{"formula": "monoclinic Mg2N4SiSn", "sg": "Pc", "xc": "PET-OMAD-S (machine-learned potential)", "shear modulus (Hill average) [GPa]": 76.84, "Young's modulus (Hill average) [GPa]": 195.9, "highest zone-centre vibration of the computed cell [cm⁻¹]": 813.2, "Poisson's ratio (Hill average)": 0.274, "longitudinal speed of sound in a polycrystal [km/s]": 7.616, "transverse speed of sound in a polycrystal [km/s]": 4.247}
{"formula": "tetragonal O2Si", "sg": "I4_1/amd", "xc": "DFT-PBE", "theoretical widest gap near the Fermi level [eV]": 5.600, "theoretical gap between filled and empty levels [eV]": 5.600, "experiment": "O2Si (amorphous, fused silica): band gap 9.0 eV (298 K)"}
{"formula": "cinnabar-type HgSe(10-10) surface", "case": "13.5 Å thick film", "xc": "DFT-PBEsol", "theoretical band gap [eV]": 0.9, "experiment": "bulk HgSe (F-43m): band gap 0.0 eV (zero-gap material)"}
{"formula": "rhombohedral ordered In0.5Ga1.5O3", "sg": "R3", "case": "Mg_Ga (site 1 of 3), 1 of 12 replaced", "xc": "revPBE", "remark": "doubtful: it includes the strain energy of another functional's geometry", "substitution energy [eV]": 0.1}
{"formula": "rhombohedral SSeW", "sg": "R3m", "xc": "r2SCAN+rVV10", "remark": "doubtful: it includes the strain energy of another functional's geometry", "energy of formation [eV/atom]": -0.8}
{"formula": "monoclinic Cs2MnTe2", "sg": "C2/c", "xc": "DFT-r2SCAN", "largest spin moment on one atom [μB]": 4.350}
{"formula": "TiVC2", "sg": "P4/mmm", "case": "neutral C vacancy (next to 4 Ti and 2 V), 32-atom cell, from the pure elements", "xc": "DFT-PBEsol", "defect formation energy [eV]": 0.4}
{"formula": "ZrO2", "sg": "P42/nmc", "case": "(101) surface, 11.8 Å film", "xc": "r2SCAN+D3(BJ)", "electron affinity [eV]": 2.9, "experiment": "ZrO2 (phase not stated): electron affinity 2.5 eV"}
{"formula": "monoclinic HfS5Se3Sn3", "sg": "Cm", "xc": "PBE+D3(BJ)", "volume [Å³/atom]": 24}
{"formula": "YScN2", "sg": "P3m1", "case": "neutral Li interstitial, 36-atom cell, from the pure elements", "xc": "PET-OMat-S (machine-learned potential)", "defect formation energy [eV]": 1.5}
{"formula": "rock-salt InN", "sg": "Fm-3m", "case": "(001) surface, 11.6 Å film", "xc": "PW91", "surface energy [J/m2]": 0.8}
{"formula": "Fe3Mn2", "case": "(001)-oriented film, ≈13-Å-thick layer, film plane {310} in the underlying cubic frame, outermost Mn exchanged for Ti", "xc": "DFT-r2SCAN", "remark": "doubtful", "density of states within about 0.2 eV of the Fermi level [states/eV per atom]": 0.826, "spin polarisation near the Fermi level [%]": 27.09, "largest spin moment on one atom [μB]": 2.486}